With TASK on r²SCAN geometries, we obtain for Te-site-doped ZnTe (F-43m) with 2.8×10²⁰ Br atoms per cm³ (1.56% of that sublattice) (ordered neutral dopants, r2SCAN+rVV10 lattice parameters of the pristine host, spin-orbit coupling neglected) (remark: the same calculation in HSE06 missed its lab check; the Fermi level is uncertain; the sampled k-points may miss some valleys) a Fermi level above the valence band edge of 2.999 eV and a rise of the absorption edge of 0.419 eV.
With PBEsol ΔSCF on HSE06 geometries, we obtain for a Si atom (bonded to 2 N at 1.81 to 1.84 Å and 2 Si at 2.25 to 2.31 Å; 1.1 Å from the defect's centre; 3.7 Å into the amorphous Si3N4 from the interface at the N face (000-1) of Al0.25Ga0.75N) at an N vacancy (charge 0; spin moment 1 μB; 3.7 Å into the amorphous Si3N4 from the interface at the N face (000-1) of Al0.25Ga0.75N) in a stack of Si3N4/Al0.25Ga0.75N system (polar Al0.25Ga0.75N orientations) (remark: atoms' shifts narrowly missed their lab check; one small model of the interface; the mean of any spin-split line; the carrier is trapped on other atoms nearby; the frozen core made Si's shifts 12% too large in test molecules) a core-level Si 2p binding-energy shift (relative to the same atom without the defect) of -1.35 eV.